- monoclinic B₂BaCuO₅ (#5): r2SCAN calculated energy band gap 1.6 eV
- tetragonal BeHgO₂ (#122): HSE06 calculated energy band gap 1.3 eV
- trigonal CaO₆SnTe (#149): HSE06 calculated energy band gap 4.6 eV
- ScTa4Mn5 (P4/mmm): r2SCAN calculated energy band gap 0.0 eV
- tetragonal Cl₂GdO₂Y (#99): HSE06 calculated energy band gap 6.3 eV
- perovskite CdO₃V (#62): HSE06 calculated energy band gap 1.9 eV
- monoclinic CsKO₃Sn (#15): HSE06 calculated energy band gap 3.8 eV
- C10H7BrN2O2 (P-1): HSE06 calculated energy band gap 2.2 eV
- tetragonal Bi₂Te (#141): HSE06 calculated energy band gap 0.0 eV
- orthorhombic LiO₅PTi (#62): GW (G0W0@r²SCAN) calculated energy band gap 6.1 eV
- monoclinic Mg₂N₄NbTa (#10): r2SCAN calculated energy band gap 0.0 eV
- triclinic Br₆Fe₂I₂Na (#2): HSE06 calculated energy band gap 1.2 eV